First-principles data

At the HSE06 ΔSCF on r2SCAN+rVV10 geometries level, a surface Zn atom (bonded to 3 S, and to N of the adsorbate; 0.2 Å below the adsorbate-free surface's top heavy atom) beside intact adsorbed aniline on bare zinc-blende ZnS(110) (coverage 0.82 per nm²) (remark: its lab check passed, but had no case like this) shows a XPS chemical shift of Zn 2p3/2 from the substrate component of -0.21 eV.
According to r2SCAN ΔSCF on r2SCAN+rVV10 geometries, a surface Zn atom (bonded to 3 O, and to Cl of the adsorbate; level with the adsorbate-free surface's top heavy atom; one of 3 alike) beside the adsorbed product of the step SiCl3* → SiCl2* + Cl* (earlier: Si2Cl6 dissociates at its bond to SiCl3; SiCl3 = trichlorosilyl) on clean wurtzite ZnO(10-10) (adsorbed at a surface density of 0.75 × 10¹⁴ per cm²) (remark: its lab check passed, but had no case like this; the product may have lower forms) has a XPS chemical shift of Zn 2p3/2 from the substrate component of 0.25 eV, an initial-state contribution to the substrate-referenced zinc 2p3/2 binding-energy shift of 0.17 eV and a core-hole screening contribution to the Zn 2p3/2 BE shift relative to the substrate signal of 0.08 eV.